Simulation summary

compound; symmetry; theory; remark; top zone-centre optical mode [cm⁻¹]
C3H9Br2IO; C2/c; DFT-PBEsol; without LO-TO splitting; 3097
Ag1 As1 Au2 Te4; No. 121; PET-MAD-S 1.6 (machine-learned potential); without LO-TO splitting; 168